compound; space group; system; functional; result; experimental value
cubic AlN; Fd-3; -; r2SCAN; "shear modulus of elasticity 55 GPa; tensile modulus 141 GPa"; "AlN (P63mc): shear modulus = 128 GPa (isotropic average); AlN (hexagonal, P63mc): Young's modulus = 350 GPa (ceramic, approximate)"
tetragonal Pa2GeS; P4/mmm; -; r2SCAN; shear modulus of elasticity 64 GPa; -
tetragonal CuCo2Ti8C8; I4/mmm; -; r2SCAN; "shear modulus of elasticity 160 GPa; tensile modulus 390 GPa"; -
Be4NiO5; Pmn21; -; r2SCAN; "shear modulus of elasticity 143 GPa; tensile modulus 352 GPa"; -
rhombohedral VZnO2; R-3m; -; r2SCAN; "shear modulus of elasticity 74 GPa; tensile modulus 196 GPa"; -
orthorhombic FeNbSi; Pnma; -; r2SCAN; "shear modulus of elasticity 106 GPa; tensile modulus 267 GPa"; -
hexagonal CoTaB; P-62m; spin polarisation off; r2SCAN; "shear modulus of elasticity 164 GPa; tensile modulus 416 GPa"; -
orthorhombic Zn2SbN3; Imm2; -; r2SCAN; "shear modulus of elasticity 69 GPa; tensile modulus 180 GPa"; -